Simulation summary

Q: What does BEEF-vdW give for a niobium atom occupying a titanium lattice site in TiPdGe (P31m, No. 157) (on 1 of 9 sublattice sites)?
A: The DOS near E_F (about ±0.4 eV) is 0.646 states/eV per atom.

Task: estimate the r²SCAN result for NbV7B8 (C2, No. 5).
Answer: E_f -0.9 eV atom⁻¹

Q: What does r²SCAN give for PdAu2Zn6 (C2/m, No. 12)?
A: The minimum atomic pair distance r_min is 2.628 Å.

Task: estimate the HSE06 result for Na4PtO4 (I4/m, No. 87) (remark: doubtful: a missing or small moment may come from starting with too little spin, or none).
Answer: calculated band gap E_g 0.8 eV

Task: estimate the mBEEF result for a calcium atom occupying a tin lattice site in Cu3Sn (P63/mmc, No. 194) (on 1 of 6 sublattice sites).
Answer: DOS near E_F (about ±0.4 eV) 0.281 states/eV per atom

Task: estimate the HSE06 result for PbCd3Se2S2 (Cm, No. 8).
Answer: volume 28 Å³/atom

Q: What does PET-OMat-S (machine-learned potential) give for Pt2Si (I4/mmm)?
A: The Hill-averaged shear modulus G_H is 59.08 GPa, the E_Hill is 161.7 GPa, the second-order elastic constant C11 is 279.6 GPa, the second-order elastic constant C12 is 196.1 GPa, the second-order elastic constant C13 is 169.7 GPa and the second-order elastic constant C33 is 236.2 GPa.

Task: estimate the r²SCAN result for PtIn4Ga (P4/mmm, No. 123).
Answer: DOS near E_F (about ±0.4 eV) 0.318 states/eV per atom, Hill-averaged shear modulus G_H 23.01 GPa, E_Hill 62.14 GPa, second-order elastic constant C11 99.67 GPa, second-order elastic constant C12 63.42 GPa and second-order elastic constant C13 52.50 GPa

Task: estimate the HSE06 result for the SrMgPd(100) surface (Pnma, No. 62) (15.0 Å thick layer) (remark: doubtful).
Answer: DOS near E_F (about ±0.2 eV) 0.436 states/eV per atom

Q: What does PBEsol give for Ti5Mn4Cu (P4/mmm, No. 123)?
A: The DOS near E_F (about ±0.2 eV) is 0.981 states/eV per atom, the DOS spin polarization near E_F is -20.61 %, the Hill-averaged shear modulus G_H is 49.58 GPa, the E_Hill is 135.9 GPa, the second-order elastic constant C11 is 308.6 GPa and the second-order elastic constant C12 is 110.5 GPa.

Q: What does HSE06 give for IrPtNi2Al4 (C2/m, No. 12)?
A: The DOS near E_F (about ±0.4 eV) is 0.306 states/eV per atom.

Task: estimate the HSE06 result for a (001) film of AuIn (about 13 Å thick).
Answer: calculated band gap E_g 0.0 eV